[HSE06 on r2SCAN geometries] amorphous InGaZnO₄ (a-InGaZnO₄), Zn atom (bonded to 4 O at 1.91 to 2.07 Å), defect-free, quenched sample 1 (remark: such values missed their lab check; a learned potential made the glass): zinc-67 quadrupolar coupling C_Q = 15.9 MHz